ZrOTe [P4/nmm] by HISS+SOC → cell volume per atom 20.3 Å³ per atom
NiPtAl₂ [P4/mmm] by PBEsol+DMFT → theoretical electronic band gap 0.00 eV
ZnMoN2 [P63/mmc], -0.75% biaxial strain in the (10-10) plane by HSE → theoretical direct band gap 2.422 eV, E_strained − E_unstrained 1.998 meV atom⁻¹, mean biaxial stress (tension positive) -4.447 GPa
TaAuCo [P63/mmc] by MACE-MPA-0 (machine-learned potential) → bulk modulus 229 GPa
Ag₆InSn [P-6m2] by MACE-MPA-0 (machine-learned potential) (remark: without LO-TO splitting) → highest-frequency Γ mode without LO–TO splitting 134 1/cm
Cd₅HgSe₃Te₃ [P3m1] by r²SCAN → cell volume per atom 32.1 Å³ per atom
Cd₅Zn₃Se₄Te₄ [R3m] by HSE → theoretical electronic band gap 0.87 eV
Sr₂Cu₂NiO₂Se₂ [I4/mmm] by MACE-MPA-0 (machine-learned potential) (remark: doubtful: it relaxed to a cell whose proportions differ from the given one's by over 8%) → lowest zone-center optical phonon frequency (negative if imaginary) -126.5 1/cm